crystal; symmetry; theory; shear modulus [GPa]; Young's modulus [GPa]
Ti3N2; R-3c; r²SCAN; 143; 359
Zr2Zn2Al; I4/mmm; r²SCAN; 54; 138
monoclinic zinc succinate; C2/c, no. 15; r2SCAN+rVV10; 12; 32
perovskite strontium hafnium sulfide; -; r²SCAN; 43; 110
cubic FeGa₄; Im-3m, no. 229; r²SCAN; 55; 138
tetragonal NaPd₄Cd₈; I4/mmm, no. 139; r²SCAN; 31; 82
trigonal Ti₃NbAl₂C₂; P3m1, no. 156; r²SCAN; 125; 297
hexagonal Zr₆Ti₄Al₃Sb₃; P-62m, no. 189; r²SCAN; 67; 169